Simulation summary

NaBaAgPbSe4 [I-4]; hybrid DFT (HSE06); calculated band gap: 1.15 eV
Sc3FeRh2 [P4/mmm, tetragonal]; vdW-DF2; calculated band gap: 0.00 eV
SrAu2 [Fd-3m, cubic], on the lattice of SrPd2; hybrid DFT (HSE06); calculated band gap: 0.00 eV
MgGaScSe2Te2 [C2], on the lattice of MgGaAlSe2Te2; DFT (r2SCAN); calculated band gap: 1.40 eV